Compound & Symmetry & System & Functional & Remark & Result \\
\hline
Lu17MnAl6O36 & No. 1 & (-111) facet & r²SCAN & may be polar & specific surface energy 1.76 J m⁻² \\
MgSnP2 & No. 122 & - & r²SCAN & - & mass density 3.40 g/cm3; energy relative to competing phases -10 meV/atom; cohesive energy E_c 3.35 eV per atom \\